DFT results

| crystal | symmetry | case | method | remark | result |
|---|---|---|---|---|---|
| δ-Ni2Al3 | - | at the r2SCAN equilibrium geometry | PBEsol | - | G/A (ballistic) across (0001) 0.452 ×10¹⁵ S/m²; G/A (ballistic) across (10-10) 0.597 ×10¹⁵ S/m²; G/A (ballistic) across (11-20) 0.590 ×10¹⁵ S/m²; G/A (ballistic) across (10-11) 0.567 ×10¹⁵ S/m² |
| gas-phase reaction MoO2(NEtMe)2 → MoO2(NEtMe) + NEtMe | - | - | a collision-limit estimate on ωB97M(2)//PBE0-D3(BJ) | not checked against measurements | upper limit of log10 k∞ (k∞ in s⁻¹) at 200 °C -16.0; upper limit of log10 k∞ (k∞ in s⁻¹) at 300 °C -9.7; upper limit of log10 k∞ (k∞ in s⁻¹) at 400 °C -5.2 |
| bare TiN(100) | - | C atom (in C2H6N; bonded to 3 H and N; one of 2 alike) of reacted Sn(NMe2)4 (split into C6H18N3Sn (on Ti) and C2H6N (on Ti)), coverage 0.86 per nm² | PBEsol ΔSCF on r2SCAN+rVV10 geometries | not checked against measurements; other products may be lower | C 1s core-level shift (CLS) from C bonded to 3 H and one N in the isolated Sn(NMe2)4 molecule, aligned to the vacuum level by adding the adsorbate-free slab's work function -2.24 eV |
| second transition structure along the aqueous reaction pathway for F⁻-mediated V–O scission in V2O5 modeled as a VO(OH)2-OVO(OH)2 cluster | - | 3 further explicit waters, etchant at 1 mol/L, a path on which the metal first binds the new group; at this point: 2 H transfers | ωB97M-V/SMD//B3LYP-D4 | - | Wiberg bond order (WBO) of the vanadium–oxygen bond to the leaving group 0.64; IAO atomic charge at the V centre 1.47 e; IAO-derived partial atomic charge on the O being displaced -0.81 e |
| 4H-SiC:N (P63mc, [N] = 1.3×10²¹ cm⁻³, 2.78% of Si sites) | - | periodic array of neutral dopants, site beside 4 C (quasi-cubic), at the undoped r2SCAN lattice, second-lowest competing form, moved to the site beside 4 C (hexagonal), site symmetry 3m | r2SCAN | not checked against measurements | energy relative to the preferred form with site symmetry m 0.16 eV; mean bond distance between the nitrogen atom and its first neighbours 1.816 Å; smallest interatomic separation between N and its nearest neighbors (NN) 1.618 Å; longest N nearest-neighbor bond length 2.411 Å; magnitude of the N off-centring from the lattice site 0.33 Å; net magnetic moment per dopant 1 μB |
| rhodium | Fm-3m, cubic | Pb on a lattice site (Pb_Rh) | LAK + defect scattering theory | - | dρ_0/dc (c → 0) 3.39 μΩ cm per at.% |
| Mg⁺ formation with allyl radical loss by electron impact in the gas phase (e + Mg(C3H5) → Mg⁺ + C3H5 + 2e) | - | - | ωB97M-V//ωB97X-D3(BJ) | not checked against measurements | 0 K thermochemical limit for the reaction 8.07 eV |
| dissociation of adsorbed SiHI2 into adsorbed SiI2 and H on the Ni/Si-terminated NiSi(111) surface | - | - | rev-vdW-DF2 | not checked against measurements; the surface itself rearranges; a bond is so stretched that an adsorbate may be little more than its pieces | ΔE_rxn (species adsorbed separately) -0.67 eV |